DFT results

Q: What does r2SCAN + T-matrix and Boltzmann transport give for an O interstitial defect (O_i) in beta-silicon carbide (electrically neutral, 1x10^20 defects/cc) (remark: this method missed its lab check; rough, as an atom is too loosely held to be harmonic)?
A: The κL (300 K, boundary MFP 20 nm) is 31.9 W/(m·K), the κL (300 K, boundary MFP 100 nm) is 74.1 W/(m·K) and the κL (300 K, boundary MFP 1000 nm) is 136 W/(m·K).

Q: What does HSE06 (partly with r2SCAN force constants) + T-matrix and Boltzmann transport give for a Mg interstitial defect (Mg_i) in zinc-blende Ge0.5Si0.5 (ordered structure, +2 charge state, electron-phonon scattering neglected) (remark: the same calculation in r2SCAN missed its lab check on dopants that give free carriers; the real, disordered material conducts heat much less well)?
A: The phononic thermal conductivity at 300 K with 1 × 10¹⁷ defects per cubic centimeter is 133 W/(m·K), the kL (300 K, defect conc. 1e18 cm⁻³) is 132 W/(m·K), the phonon contribution to the thermal conductivity at 300 K with 1 × 10¹⁹ defects per cm³ is 124 W/(m·K), the phonon thermal conductivity at 300 K and a defect density of 1 × 10²⁰ cm⁻³ is 88.6 W/(m·K) and the phonon thermal conductivity at 300 K and a defect density of 1 × 10²¹ cm⁻³ is 41.0 W/(m·K).

Task: estimate the PBEsol (partly with r2SCAN force constants) + T-matrix and Boltzmann transport result for C on the B site (C_B) in boron nitride in F-43m (1E20 defects/cm3 of charge -1, C relaxes away from the ideal site, phonon scattering by carriers not included) (remark: the same calculation in r2SCAN missed its lab check on dopants that give free carriers; the defect's scattering is probably a little low).
Answer: κ_lat at 300 K with the defect modeled as a pure force-constant perturbation 467 W/(m·K)

Task: estimate the PBEsol (partly with r2SCAN force constants) + T-matrix and Boltzmann transport result for O on the As site (O_As) in c-boron arsenide (1E20 defects/cm3 of charge +1, O relaxes away from the ideal site, phonon scattering by carriers not included) (remark: the same calculation in r2SCAN missed its lab check on dopants that give free carriers; from a small supercell, whose images affect the defect strongly).
Answer: κL (300 K, boundary MFP 20 nm) 14.8 W/(m·K), κL (300 K, boundary MFP 100 nm) 30.2 W/(m·K) and κL (300 K, boundary MFP 1000 nm) 48.7 W/(m·K)

Task: estimate the HSE06 (partly with r2SCAN force constants) + T-matrix and Boltzmann transport result for a Fe interstitial defect (Fe_i) in cubic diamond (carbon) (neutral defect with 2 unpaired electrons) (remark: the same calculation in r2SCAN missed its lab check; leaves out scattering by the defect's spin or reorientation; rough, as it's largely extrapolated to long waves; from a small supercell, whose images affect the defect strongly).
Answer: phonon thermal conductivity at 300 K and a defect density of 1 × 10²¹ cm⁻³ 129 W/(m·K)

Task: estimate the HSE06 (partly with r2SCAN force constants) + T-matrix and Boltzmann transport result for a Zn interstitial defect (Zn_i) in cubic gallium arsenide (net charge +2 per defect, number density 1 x 10^20/cm^3, scattering by free charge carriers excluded) (remark: the same calculation in r2SCAN missed its lab check on dopants that give free carriers; the defect's scattering is probably a little low).
Answer: lattice thermal conductivity at 300 K with defect scattering from force-constant changes only (defect mass neglected) 30.7 W/(m·K)

Task: estimate the PBEsol (partly with r2SCAN force constants) + T-matrix and Boltzmann transport result for Ti on the Sn site (Ti_Sn) in rutile tin dioxide (electrically neutral, 1x10^20 defects/cc) (remark: the same calculation in r2SCAN missed its lab check).
Answer: phonon thermal conductivity normal to the c-axis at 300 K 30.0 W/(m·K) and c-axis lattice thermal conductivity κL at 300 K 43.3 W/(m·K)

Q: What does HSE06 (partly with r2SCAN force constants) + T-matrix and Boltzmann transport give for B on the N site (B_N) in beta-silicon nitride (N(2c) site on the threefold axis, neutral, off-center B, directionally averaged) (remark: the same calculation in r2SCAN missed its lab check; this method makes the pure crystal's conductivity far too high)?
A: The phononic thermal conductivity at 300 K with 1 × 10¹⁷ defects per cubic centimeter is 204 W/(m·K), the kL (300 K, defect conc. 1e18 cm⁻³) is 203 W/(m·K), the phonon contribution to the thermal conductivity at 300 K with 1 × 10¹⁹ defects per cm³ is 190 W/(m·K), the phonon thermal conductivity at 300 K and a defect density of 1 × 10²⁰ cm⁻³ is 133 W/(m·K) and the phonon thermal conductivity at 300 K and a defect density of 1 × 10²¹ cm⁻³ is 64.2 W/(m·K).

Q: What does HSE06 (partly with r2SCAN force constants) + T-matrix and Boltzmann transport give for N on the O site (N_O) in monoclinic gallium oxide (three-coordinate oxygen site bonded to two tetrahedral gallium atoms, defect charge -1, 1 × 10²⁰ defects per cm³, scattering by free carriers excluded, orientationally averaged) (remark: the same calculation in r2SCAN missed its lab check on dopants that give free carriers; the defect's scattering is probably a little low)?
A: The κ_lat at 300 K with the defect modeled as a pure force-constant perturbation is 15.7 W/(m·K).

Q: What does PBEsol (partly with r2SCAN force constants) + T-matrix and Boltzmann transport give for B on the N site (B_N) in w-aluminum nitride (orientationally averaged, 1×10²⁰ cm⁻³ defects in the +4 charge state, B displaced on relaxation into an interstitial–vacancy-like pair, without phonon–carrier scattering) (remark: the same calculation in r2SCAN missed its lab check on dopants that give free carriers; the defect's scattering is probably a little low)?
A: The κL (300 K, boundary MFP 20 nm) is 20.9 W/(m·K), the κL (300 K, boundary MFP 100 nm) is 35.8 W/(m·K) and the κL (300 K, boundary MFP 1000 nm) is 57.4 W/(m·K).

Task: estimate the r2SCAN + T-matrix and Boltzmann transport result for Sb on the P site (Sb_P) in zinc-blende gallium phosphide in F-43m (neutral charge state) (remark: this method missed its lab check).
Answer: phononic thermal conductivity at 300 K with 1 × 10¹⁷ defects per cubic centimeter 103 W/(m·K), kL (300 K, defect conc. 1e18 cm⁻³) 98.2 W/(m·K), phonon contribution to the thermal conductivity at 300 K with 1 × 10¹⁹ defects per cm³ 75.0 W/(m·K), phonon thermal conductivity at 300 K and a defect density of 1 × 10²⁰ cm⁻³ 41.6 W/(m·K) and phonon thermal conductivity at 300 K and a defect density of 1 × 10²¹ cm⁻³ 18.5 W/(m·K)

Q: What does r2SCAN + T-matrix and Boltzmann transport give for a Si interstitial defect (Si_i) in zinc-blende aluminum phosphide in F-43m (net charge +2 per defect, number density 1 x 10^20/cm^3, scattering by free charge carriers excluded) (remark: this method missed its lab check on dopants that give free carriers; the defect's scattering is probably a little low; rough, as an atom is too loosely held to be harmonic)?
A: The lattice thermal conductivity at 300 K with defect scattering from force-constant changes only (defect mass neglected) is 35.8 W/(m·K).